compound, space group, functional, bulk modulus [GPa]
LiLuTe₂, R3̄m, GGA-PBEsol, 37
GaAlNP, P4̄m2, HSE, 128
Pd2AuAl3, P4/mmm, PET-OMat-S (machine-learned potential), 139
RbZnSbCl₆, P312, PET-OMAD-S+D3(BJ) (machine-learned potential), 18